First-principles data

first intermediate in the aqueous cleavage of the Si-O bond of Si(OSi(OH)3)(OH)2-OSi(OH)3 (a cluster model of SiO2) by HF2⁻, 3 further explicit waters, etchant at 1 mol/L, associative path; at this point: adduct; B3LYP-D4/C-PCM; angle between the newly formed bond and the leaving-group bond: 91 deg